DFT results

Task: estimate the RPBE//rev-vdW-DF2 result for the reaction CH3CNHCH2* → CH3CNHCH* + H* on Ru(10-15) (remark: not checked against measurements).
Answer: reaction energy (each species adsorbed separately) 0.02 eV

Q: What does r2SCAN+rVV10 give for an O atom (in ClMoO2; bonded to Mo, and to In of the surface; one of 2 alike) of the adsorbed product of the step O-H* + MoO2Cl2 → O-MoO2Cl* + HCl on surface-hydroxylated bixbyite-structured In$_{2}$O$_{3}$(111) bearing 3.4 bridge-bonded OH per nm² (θ = 0.56 nm⁻²) (remark: the product may have lower forms)?
A: The bond length O-Mo is 1.73 Å, the bond length O-In (to the surface) is 2.32 Å and the height above the adsorbate-free surface's top heavy atom is 0.6 Å.

Task: estimate the r2SCAN molecular dynamics result for the recoil ejection of SiH from the surface of α-cristobalite SiO2(101) with 4.9 Si-H per nm² (individual trajectory after a 23.13 eV surface-normal kick toward the vacuum on SiH as a whole, linked to the slab by 3 Si–O bonds, its Si located 1.35 Å below the uppermost atom, 1.63 nm² cell at 0 K).
Answer: force pulling the SiH back (at 55.09 fs) 0.95 eV/Å, force pulling the SiH back (at 69.96 fs) 0.68 eV/Å and force pulling the SiH back (at 86.58 fs) 0.20 eV/Å

Q: What does PBE0-D3(BJ)//ωB97X-D3(BJ) give for the gas-phase dissociative ionization e⁻ + Si(CH2SiMe3)(OMe)3 → Si(CH2SiMe3)(OMe)2 + OCH3⁺ (rearranged) + 2 e⁻ (remark: not checked against measurements)?
A: The thermochemical threshold energy at 0 K is 12.28 eV.

Q: What does r²SCAN give for polar Pca2₁ ZrO$_{2}$ containing La on 6.25% of cation sites together with compensating O-site vacancies on 1.56% of O sites ((111) thin film under -3% epitaxial strain, equal biaxial, one Zr$_{30}$La$_{2}$O$_{63}$ SQS supercell, single-domain, Cartesian 1 along the longest lattice vector of the polar cell, 3 along +P with fluorite as the zero of polarization) (remark: not checked against measurements)?
A: The elastic constant C11 is 356 GPa, the elastic constant C22 is 373 GPa, the elastic constant C33 is 390 GPa, the elastic constant C23 is 134 GPa, the elastic constant C13 is 132 GPa and the elastic constant C12 is 154 GPa.

Task: estimate the HSE06 on r2SCAN+rVV10 geometries result for a free-standing ZrO$_{2}$ slab (parent phase: polar orthorhombic Pca21, orientation: (010), cation layers: 6) (c as the polar axis, uptake of 1 NH$_{3}$ per surface in a 27 Å² cell) (remark: this method missed its lab check; sensitive to the arrangement of H; the k-mesh can miss a band edge).
Answer: ionisation energy (from the bulk band edge, mean of both faces) 6.38 eV

Task: estimate the harmonic transition-state theory on r2SCAN+rVV10//rev-vdW-DF2 result for the carbon-depositing step CCC* → C2* + C* on the (111) face of rhodium (remark: the same calculation in rev-vdW-DF2 missed its lab check on barriers; the barrier may be too low, as DFT didn't follow the whole path; the slab's lower magnetic state isn't used).
Answer: log10 of the forward rate constant in s⁻¹ (200 °C) 1.1, log10 of the forward rate constant in s⁻¹ (300 °C) 3.2, log10 of the forward rate constant in s⁻¹ (400 °C) 4.7 and log10 of the backward rate constant in s⁻¹ (300 °C, per site at unit coverages) -0.1

Q: What does ωB97M-V//ωB97X-D3(BJ) give for the gas-phase dissociative ionization e⁻ + HfCp2Br → HfCpBr + Cp⁺ + 2 e⁻ (remark: not checked against measurements; a ground state's spin is unsure; spin-contaminated)?
A: The thermochemical threshold energy at 0 K is 12.88 eV.

Q: What does PBEsol give for Gd,Ta-codoped polar orthorhombic ZrO$_{2}$ (Pca2₁) with 12.5% Gd and 12.5% Ta on the cation sites (unstressed, one Zr$_{24}$Gd$_{4}$Ta$_{4}$O$_{64}$ special quasi-random structure, single-domain, long axis labelled 1, positive 3 along the polarization relative to the fluorite parent phase) (remark: not checked against measurements)?
A: The piezoelectric constant e33 is -1.88 C/m², the piezoelectric constant e31 is -1.93 C/m², the piezoelectric constant e32 is -1.84 C/m², the piezoelectric constant e15 is -0.29 C/m² and the piezoelectric constant e24 is 0.83 C/m².

Q: What does r2SCAN+rVV10 give for polar Pca2₁ Hf$_{0.5}$Zr$_{0.5}$O$_{2}$ containing Ca on 3.12% of cation sites together with compensating O-site vacancies on 1.56% of O sites (coherent with the (001) plane of the polar phase at -1% biaxial strain, in its own most stable orientation, one SQS supercell (Zr$_{16}$Hf$_{15}$CaO$_{63}$)) (remark: not checked against measurements)?
A: The energy relative to the polar Pca21 film is 0.0 meV per formula unit.

Task: estimate the LAK on r2SCAN geometries result for an In atom (neighbours O at 2.10, 2.12, 2.17, 2.19 and 2.25 Å; nearest metal In at 3.24 Å; 2.22 Å from the defect) at an O vacancy (charge +1; the missing O was bonded to 2 In, 1 Ga and 1 Zn; nearest metals Zn at 1.9 Å, In at 2.2 Å, Ga at 2.4 Å, In at 2.6 Å and Zn at 3.1 Å) in amorphous multicomponent oxide with In, Ga and Zn cations in a mole ratio of 2:1:2 (remark: a learned potential made the glass; it may ionize in a larger cell; this form is never the stable one in HSE06).
Answer: net s spin on the atom (in its PAW sphere) 0.016 electrons, net p spin on the atom (in its PAW sphere) 0.006 electrons and net d spin on the atom (in its PAW sphere) 0.005 electrons

Q: What does HSE06 (relaxed in HSE06) + transition-state theory with r2SCAN prefactors give for missing oxygen atom in amorphous In-Zn oxide with an In-to-Zn atomic ratio of 1:3 (number of atoms: 153, sample index: 4) (remark: a learned potential made the glass; not checked against measurements)?
A: The log10 of the defect's diffusivity in cm²/s (at 100 °C, Fermi level at the conduction band minimum, with trapping at charge 0) is -17.9, the log10 of the defect's diffusivity in cm²/s (at 200 °C, Fermi level at the conduction band minimum, with trapping at charge 0) is -14.7, the log10 of the defect's diffusivity in cm²/s (at 300 °C, Fermi level at the conduction band minimum, with trapping at charge 0) is -12.7 and the log10 of the defect's diffusivity in cm²/s (at 400 °C, Fermi level at the conduction band minimum, with trapping at charge 0) is -11.3.

Q: What does harmonic transition-state theory on r2SCAN+rVV10//rev-vdW-DF2 give for the elementary step CH$_{3}$C(CH)CH$_{2}$* + * → CH$_{3}$C(C)CH$_{2}$* + H* on RuAl(100) with Al termination (remark: the same calculation in rev-vdW-DF2 missed its lab check on barriers)?
A: The log10 of the forward rate constant in s⁻¹ (200 °C) is 1.7, the log10 of the forward rate constant in s⁻¹ (300 °C) is 3.6, the log10 of the forward rate constant in s⁻¹ (400 °C) is 5.0 and the log10 of the backward rate constant in s⁻¹ (300 °C, per site at unit coverages) is 7.1.

Task: estimate the B2GP-PLYP-D3(BJ)//ωB97X-D3(BJ) result for gaseous PCl5 (name: phosphorus pentachloride).
Answer: vertical ionization energy 10.73 eV

Q: What does r²SCAN give for erbium at the zinc position (ErZn) in ordered inverse spinel zinc orthostannate [#91] (Wyckoff position 4c, coordinated by 4 O at an average distance of 1.99 Å)?
A: The Bader charge of the Er atom (defect charge +1) is 2.18 e.

Q: What does r2SCAN with a full core hole give for a random O atom in amorphous multicomponent oxide with In, Ga and Zn cations in a mole ratio of 5:1:3 (no defects introduced) (remark: such values missed their lab check; a learned potential made the glass)?
A: The centroid of the O K-edge absorption (over 528 to 548 eV, with 1 eV broadening, calibrated to ZnO's measured peak, highest of 32 sites) is 538.90 eV, the scatter (1σ) of the centroid of the O K-edge absorption (over 32 sites) is 0.24 eV, the centroid of the O K-edge absorption (over 528 to 548 eV, with 1 eV broadening, calibrated to ZnO's measured peak, mean over the 3 sites where it's bonded to 2 In and 1 Ga) is 538.49 eV, the centroid of the O K-edge absorption (over 528 to 548 eV, with 1 eV broadening, calibrated to ZnO's measured peak, mean over the 3 sites where it's bonded to 2 In, 1 Ga and 1 Zn) is 538.38 eV, the centroid of the O K-edge absorption (over 528 to 548 eV, with 1 eV broadening, calibrated to ZnO's measured peak, mean over the 3 sites where it's bonded to 2 In and 1 Zn) is 538.27 eV and the centroid of the O K-edge absorption (over 528 to 548 eV, with 1 eV broadening, calibrated to ZnO's measured peak, mean over the 7 sites where it's bonded to 2 In and 2 Zn) is 538.44 eV.

Task: estimate the r2SCAN+rVV10 result for a full inhibitor layer of pentanenitrile (bound by BuCN → C5H8N* + ½ H2) on pristine Cu(111) (1.48 nm² supercell, coverage of 6.1 molecules/nm²) (remark: the full layer is unfavourable at 200 °C and 100 Pa; this layer may not form).
Answer: mean length of the N-Cu bonds to the surface 2.05 Å, mean Bader charge of a molecule's largest adsorbed fragment -0.58 e and change in the cell's dipole moment from the uninhibited surface (positive if its positive end points outward) 1.10 e Å

Task: estimate the ωB97X-D3(BJ) result for gaseous SeCl(NHMe)⁻ (doublet, in loosely held pieces, anion of: chloro(methylamido)selenium).
Answer: Hirshfeld charge on the Se atom -0.19 e, Hirshfeld charge on the Cl atom -0.75 e, Hirshfeld spin population on the Se atom 0.59 and Hirshfeld spin population on the Cl atom 0.00

Task: estimate the ωB97X-D3(BJ) result for gaseous Rh(dmae)2 (name: bis(2-dimethylaminoethoxo)rhodium).
Answer: Hirshfeld charge on the Rh atom 0.29 e, Hirshfeld charge on each 2-dimethylaminoethoxo ligand -0.14 e, Hirshfeld spin population on the Rh atom 0.79 and Hirshfeld spin population on each 2-dimethylaminoethoxo ligand 0.11

Q: What does r²SCAN give for La/Cl co-substituted polar orthorhombic ZrO$_{2}$, La at 3.12% of the cation sublattice and Cl at 1.56% of the anion sublattice (zero external stress, random alloy modelled by one Zr$_{31}$LaO$_{63}$Cl SQS) (remark: not checked against measurements)?
A: The mean optical permittivity is 5.05.

Q: What does LAK + Boltzmann transport with a constant mean free path give for Hf$_{3}$Al$_{3}$C$_{5}$ [#194] (after r2SCAN structural relaxation) (remark: the same calculation in r2SCAN missed its lab check; so anisotropic that a polycrystal's value can lie far from the mean; numerically unsure, as it hardly conducts in one direction)?
A: The ordinary weak-field Hall coefficient at 295 K (negative if electron-like) (field along a) is -4.44 ×10⁻¹⁰ m³/C, the ordinary weak-field Hall coefficient at 295 K (negative if electron-like) (field along c) is -6.36 ×10⁻¹⁰ m³/C and the ordinary weak-field Hall coefficient at 295 K (negative if electron-like) (averaged over directions) is -5.08 ×10⁻¹⁰ m³/C.

Q: What does DD-PBE0 give for an O vacancy occupied by two H in amorphous In-Zn oxide with In:Zn = 1:1 (remark: a learned potential made the glass; not checked against measurements)?
A: The standard deviation over sites of the transition level (+2/0) is 0.26 eV and the standard deviation over sites of the transition level (+2/0, after any downhill hop at each charge) is 0.34 eV.

Q: What does r2SCAN+rVV10 give for phosphorus at the zinc position (PZn) in zinc-blende ZnTe (remark: the spin is unsure)?
A: The unpaired electrons (charge +1) is 0.0, the unpaired electrons (charge 0) is 1, the unpaired electrons (charge -2) is 1, the unpaired electrons (charge -3) is 0.0, the local moment on the P atom (charge 0, in its PAW sphere) is 0.31 μB and the local moment on the P atom (charge -2, in its PAW sphere) is 0.32 μB.

Q: What does r²SCAN give for gallium nitride [#186] (hexagonal wurtzite, tensile loading parallel to [10$\bar{1}$0], cell otherwise free to deform)?
A: The true tensile stress (at 1% tensile strain) is 3.01 GPa, the true tensile stress (at 2.5% tensile strain) is 7.54 GPa, the true tensile stress (at 5% tensile strain) is 14.8 GPa, the true tensile stress (at 7.5% tensile strain) is 21.7 GPa, the true tensile stress (at 10% tensile strain) is 27.8 GPa and the true tensile stress (at 12.5% tensile strain) is 33.2 GPa.

Task: estimate the PBEsol result for wurtzite-type GaN containing 4.17 at.% substitutional phosphorus on an anion basis (variable-cell relaxation to zero stress, Ga$_{48}$P$_{2}$N$_{46}$ supercell) (remark: not checked against measurements).
Answer: static permittivity perpendicular to c (at fixed strain) 10.49 and static permittivity along c (at fixed strain) 11.75

Q: What does transition-state theory on optB88-vdW//r2SCAN+rVV10 give for HfCl4 adsorbed on a full inhibitor layer of trichloro(propyl)silane (bound by Si(nPr)Cl3 → SiC3H7* + 3 Cl*; 1.3 per nm²) on pristine W(110) (1.48 nm² periodic slab model) (remark: not checked against measurements; with estimated vibrations)?
A: The Arrhenius activation energy of molecular desorption (250 °C) is 0.92 eV, the log10 of the rate constant of molecular desorption in s⁻¹ (150 °C) is 7.3, the log10 of the rate constant of molecular desorption in s⁻¹ (250 °C) is 9.4 and the log10 of the rate constant of molecular desorption in s⁻¹ (350 °C) is 10.9.

Q: What does rev-vdW-DF2 give for bond scission in Ta(NH$_{2}$)F$_{4}$* to give TaF$_{4}$* and NH$_{2}$* on the N-terminated ε-TaN(10$\bar{1}$1) slab (remark: this method puts whole depositions too far uphill)?
A: The reaction energy (each species adsorbed separately) is -0.71 eV.

Task: estimate the ωB97M-V//ωB97X-D3(BJ) result for gaseous AuF3 (name: gold trifluoride).
Answer: change in the cation's energy on relaxing from the neutral's geometry -0.19 eV and change in the anion's energy on relaxing from the neutral's geometry -0.47 eV

Task: estimate the ωB97M-V//ωB97X-D3(BJ) result for gaseous TiI (name: titanium monoiodide).
Answer: vertical ionization energy 6.87 eV

Task: estimate the r2SCAN+rVV10 result for one NH3 molecule in FSG (SiOF) with 7 at.% F (modeled as Si$_{36}$F$_{8}$O$_{68}$) (guest stationary in the most stable position of one cell, its centre 2.16 Å from the nearest atom of the empty glass, nearest guest–host pair H–F at 2.01 Å) (remark: the glass is a bond-switching model).
Answer: harmonic wavenumber of the guest with the glass held still (highest mode) 3550 cm-1, harmonic wavenumber of the guest with the glass held still (2nd highest mode) 3520 cm-1, harmonic wavenumber of the guest with the glass held still (3rd highest mode) 3420 cm-1, harmonic wavenumber of the guest with the glass held still (4th highest mode) 1640 cm-1, harmonic wavenumber of the guest with the glass held still (5th highest mode) 1630 cm-1 and harmonic wavenumber of the guest with the glass held still (6th highest mode) 1290 cm-1

Q: What does HISS give for interstitial Hf in monoclinic HfO2 [P21/c] (net spin 0 μB at charge 0 and 1 μB at charge -1) (remark: a lower electronic state was found; the host also self-traps holes; such values missed their lab check)?
A: The emission width at 0 K (hole capture at charge -1) is 0.39 eV.

Task: estimate the B2GP-PLYP-D3(BJ)//ωB97X-D3(BJ) result for the ionizing electron collision that splits a free SeCl molecule to give Cl + Se⁺ + 2e (remark: not checked against measurements).
Answer: thermochemical threshold energy at 0 K 12.24 eV